Q: What does r²SCAN+rVV10 give for the band of the O-H stretch of hydrogen-bonded OH bonded to Si (the higher in wavenumber of 2 such; one mode per cell) at the reacting site before the step O-H* + SiMe3(NC4H8) → O-SiMe2(NC4H8)* + CH4 on amorphous SiO2 with 4.1 OH per nm² (1.5 nm² cell) (remark: one small patch, and a learned potential made the glass)?
A: The average length of the stretching bonds is 0.972 Å, the Cartesian interatomic force constant along the bond is 44.3 eV/Å² and the H···O hydrogen bond distance is 1.89 Å.

Task: estimate the r²SCAN ΔSCF result for an O atom (neighbours Ga at 1.80 Å (which has 4 O), In at 2.07 Å (6 O), In at 2.20 Å (4 O); 2.87 Å from the defect) at an O vacancy with one H 2.6 Å away (charge -1; as H on metal; the missing O was bonded to 2 In and 1 Ga; the metals nearest to the vacant site are Ga at 1.6 Å, In at 1.9 Å, In at 2.0 Å, Ga at 3.6 Å and In at 3.7 Å) in amorphous InGaO_x (In/Ga = 1/1) (remark: not checked against measurements; a learned potential made the glass; metals trap two of the electrons, and in HSE06 such forms are almost never as stable as charge +1; without the cell's charged background, about 0.2 eV higher per unit of positive charge).
Answer: EB(O 1s) − ⟨EB(O 1s, defect-free film)⟩ 0.15 eV

Task: estimate the HSE06 on r²SCAN geometries result for a Ga atom (with a share of the trapped electrons; neighbours O at 1.90, 1.90 and 1.94 Å; nearest metal Ga at 2.65 Å; 1.55 Å from the defect) at an O vacancy (charge 0; the missing O was bonded to 3 Ga; nearest metals Ga at 1.5 Å, Ga at 1.6 Å, Ga at 2.1 Å, Ga at 3.3 Å and Ga at 3.4 Å) in amorphous InGaO_x (In/Ga = 1/5) (remark: such values missed their lab check; a learned potential made the glass; the sign means little, as η is near 1).
Answer: ⁷¹Ga QCC (C_Q) -18.4 MHz and EFG asymmetry parameter η 0.94

Task: estimate the DFT (r2SCAN) result for Ir dopant on the Si lattice site at the Shockley partial with 90° between its line and Burgers vector in Si (Fd-3m) (Burgers vector 1/6⟨112⟩, line along ⟨110⟩, glide plane (111), core structure: glide set, with the double-period reconstruction, one defect per 15.4 Å of line).
Answer: d_min(Ir–X) in bulk, X = any neighboring atom, charge state +1 2.32 Å and Löwdin partial charge of Ir in the bulk for the +1 charge state 0.17 e

Task: estimate the LAK on r²SCAN+rVV10 geometries result for γ-InSe (R3m) with 2 % of the In atoms substituted by Si, i.e. 3.4×10²⁰ Si per cm³ (layered bulk, q = 0 dopants in a periodic supercell, site adjacent to 3 Se and 1 In on the −z side of its layer, cell fixed at the host r2SCAN+rVV10 lattice, dopant site 3m, spin-orbit coupling not included) (remark: not checked against measurements; another form is close in energy, and other methods may prefer it).
Answer: band velocity at the Fermi surface normalized to the undoped band's (corrected for the dopant array's band folding) 0.90, spectral weight of the unfolded band at the Fermi surface 92 %, site-projected band weight on Si (Fermi surface) 4.1 % and replaced-atom character of the undoped band at the Fermi surface 1.4 %

Task: estimate the DD-PBE0 on HSE06 geometries result for fluorine replacing oxygen complexed with titanium replacing hafnium in ferroelectric orthorhombic HfO2 (charge -1, spin 1, on the O site with 3 Hf at a mean 2.10 Å, about C1 symmetry, nucleus: Hf with 7 O at 2.06 to 2.23 Å, 3.32 Å from the atom with the most spin) (remark: the electron may be partly the host's own).
Answer: net unpaired spin inside the atomic Voronoi polyhedron 0.011 electrons

Q: What does r²SCAN + transition-state theory give for interstitial H in amorphous InGaZnO4 of low density (4.75 g/cm³) (168-atom sample no. 4) (remark: a learned potential made the glass; the activation energy is too high, to judge by measurements)?
A: The log10 D (cm²/s) at 100 °C, EF at the CBM, with trapping in charge state -1 is -15.8, the log10 D (cm²/s) at 200 °C, EF at the CBM, with trapping in charge state -1 is -12.8, the log10 D (cm²/s) at 300 °C, EF at the CBM, with trapping in charge state -1 is -10.9 and the log10 D (cm²/s) at 400 °C, EF at the CBM, with trapping in charge state -1 is -9.5.

Q: What does HISS give for a P vacancy near the interface of pseudomorphic In0.5Ga0.5As on InP(001) (2.3 Å into the InP from interface 1) (remark: one site in one model; shallow levels aren't counted)?
A: The q(EF = E_VBM), In0.5Ga0.5As is 1 e and the charge state with the lowest formation energy for EF at the CBM of In0.5Ga0.5As is -1 e.

Q: What does PBEsol on HSE06 geometries give for interstitial molybdenum in alpha-Al2O3 (R-3c) (charge +2, spin 1, about S6 symmetry, nucleus: Mo with 6 O at 2.07 Å and 2 Al at 2.30 Å, part of the defect and with the most spin)?
A: The net unpaired spin inside the atomic Voronoi polyhedron is 1.455 electrons.

Task: estimate the B3LYP-D4/C-PCM result for the second transition state for Ge–Si bond cleavage by aqueous F⁻ in the SiGe cluster model Ge(SiH3)(OH)F-SiH3 (3 further explicit waters, etchant at 1 mol/L, associative path; at this point: Ge-O forms and Ge-Si breaks).
Answer: Ge–Si distance to the leaving group 3.532 Å, magnitude of the imaginary frequency ν‡ 64 1/cm, d(Ge–O) of the forming bond 2.683 Å and ∠(incoming group···central atom–leaving group) 101 degrees

Task: estimate the LAK on r²SCAN geometries result for an O atom (bonded to 1 In and 3 Zn; 2.91 Å from the defect) at interstitial H (charge +1; as a hydroxyl; nearest metals Zn at 2.4 Å, Zn at 2.5 Å, Zn at 2.5 Å, Zn at 2.6 Å and In at 2.7 Å) in amorphous InZnO_x (In/Zn = 1/5) (remark: such values missed their lab check; a learned potential made the glass).
Answer: ¹⁷O quadrupole coupling C_Q (eQV_zz/h) -1.76 MHz

Q: What does RPBE give for a near-interface Si dangling bond backed by three Si, SiO2 on Si(001), model 3 (0.8 Å into the Si from interface 2, total charge 0, reaction: Si• + HCl → Si-Cl + H) (remark: one path at one site in one model; the start was held apart, and is no minimum; the released atom ends up bonded, not free; may include a change elsewhere in the stack; not checked against measurements)?
A: The ΔEIS vs. DB⁰ + HCl(g) is 1.54 eV.

Task: estimate the RPBE//rev-vdW-DF2 result for the reaction 4 Zn(C2H5)2(g) + WOF4(g) → W(s) + 4 Zn(C2H5)F(g) + 7/2 C2H4(g) + CO(g) + 3 H2(g) (remark: this method missed its lab check, putting depositions too far uphill).
Answer: electronic energy of reaction 4.84 eV, ΔG at 200 °C with each gas at 1 bar -0.18 eV, ΔG at 300 °C with each gas at 1 bar -1.05 eV and ΔG at 400 °C with each gas at 1 bar -1.93 eV

Q: What does r²SCAN+rVV10 on rescaled r²SCAN geometries give for B bound to the V vacancy in VSi2 (P6222) (B adjacent to 4 Si and 3 V, including the cost of creating the vacancy, B2H6 as B source with H2 as by-product, elemental reservoir for the removed V) (remark: not checked against measurements)?
A: The heat of solution without zero-point correction is 4.29 eV and the impurity solution energy after r2SCAN zero-point correction is 3.97 eV.

Q: What does rev-vdW-DF2 give for a layer of atomically adsorbed O on the NiSi(010) face terminated by both Ni and Si (b < a < c, 5.2×10¹⁴ O atoms/cm²) (remark: this method missed its lab check on pure metals)?
A: The integral adsorption energy per O atom relative to gaseous H2O − H2, negative if exothermic is -1.21 eV.

Task: estimate the RPBE result for the Ag atom at the [1-100]-axis symmetric tilt grain boundary on the (11-22) plane of hcp Ru (1 solute atom per 0.95 nm²) (remark: the same calculation in r2SCAN missed its lab check).
Answer: segregation energy at the preferred site with respect to the substitutional position in bulk Ru (negative = exothermic) -0.45 eV

Q: What does hybrid DFT (HSE06) give for P on C's site next to vanadium (V, which isn't a vacancy) on Si's site in 4H-SiC (P63mc) (4H polytype, charge 0, spin 1, on the quasi-cubic site of C and the quasi-cubic site of Si, about C3v symmetry, nucleus: Si with 4 C at 1.84 to 1.90 Å, 3.17 Å from the atom with the most spin, mean of 6 alike) (remark: the isotropic part lacks core polarization)?
A: The isotropic part of the ²⁹Si hyperfine tensor is -6.27 MHz and the anisotropic HF interaction constant b for ²⁹Si (defined by A∥ = a + 2b) is -0.58 MHz.

Task: estimate the optB88-vdW//rev-vdW-DF2 result for the CH3C(O)CHC(CH2)O elimination step Rh(CH3C(O)CHC(CH2)O)(acac)2* ⟶ Rh(acac)2* + CH3C(O)CHC(CH2)O* on a Rh(100) slab (acac: acetylacetonate) (remark: this method puts whole depositions too far uphill).
Answer: surface reaction energy ΔE, each adsorbate in its own cell -0.15 eV

Q: What does binary-encounter-Bethe (BEB) theory on G0W0 levels//ωB97X-D3(BJ) give for gaseous Sn(NMe2) (name: (dimethylamido)tin) (remark: this method missed its lab check)?
A: The σ_max (total electron-impact ionization) is 13.7 Å².

Q: What does r²SCAN+rVV10 give for sphalerite-type GaN with Mg and Ge occupying 8.33% and 8.33% of the cation sublattice, respectively (zero pressure, one Ga40Mg4Ge4N48 SQS)?
A: The effective coordination number of nitrogen is 3.9 and the average bond length lav of N is 1.943 Å.

Q: What does DFT (r2SCAN) give for aluminum replacing germanium complexed with silicon replacing germanium in alpha-quartz GeO2 (P3121) (charge -1, C1 symmetry, local vibrational mode: the 8th highest of 11, in a phonon gap) (remark: its lab check passed, but had no case like this)?
A: The harm. freq. is 411 1/cm and the ω_harm (defect ²⁸Si → ³⁰Si) is 408 1/cm.

Q: What does DFT (r2SCAN) give for Mo-doped MgZnO2 (Pmc2₁), 12.5% Mo_Zn, 2.6×10²¹ cm⁻³ (ordered alloy, periodic array of neutral dopants, at the undoped r2SCAN lattice, second-lowest competing form, site symmetry 1) (remark: not checked against measurements)?
A: The energy relative to the preferred form with site symmetry m is 0.12 eV, the average bond length around Mo is 2.123 Å, the length of the shortest bond to molybdenum is 2.065 Å, the max. Mo NN distance is 2.248 Å, the Mo off-centering distance is 0.28 Å and the magnetic moment per dopant atom is 3.81 μ_B.

Task: estimate the r²SCAN+rVV10 result for the reaction PH2C(CH3)3(g) → PHC(CH3)3* + H* (dissociative adsorption; PHC(CH3)3 goes to the In atom and H to the As atom) at two bonded surface atoms (bare In and bare As) on adsorbate-free InAs(110) (periodic surface cell, 1.57 nm²).
Answer: TS distance between the P and In atoms that become bonded 2.56 Å, TS distance between the H and As atoms that become bonded 1.71 Å, TS bond length of the P–H bond that is cleaved 1.89 Å and lower bound on the magnitude of the imaginary frequency at the transition state 668 1/cm

Task: estimate the LAK with a full core hole on r²SCAN geometries result for an O atom (neighbours Ga at 1.82 Å (which has 4 O), In at 2.07 Å (6 O), In at 2.19 Å (5 O)) in amorphous InGaO_x (In/Ga = 2/1) (sample from quench run 4, no defects, structurally rearranged to lower energy, line broadening of 1 eV, absolute energy scale set by the measured peak of ZnO) (remark: not checked against measurements; a learned potential made the glass).
Answer: X-ray absorption cross-section σ at O K-edge peak 1 of 4 1.22 Mb, O K-edge absorption cross section at the 2nd of 4 peaks 0.70 Mb, O K-edge XANES peak cross-section (peak 3 of 4) 0.69 Mb and O K-edge XAS peak cross-section (peak 4 of 4) 0.44 Mb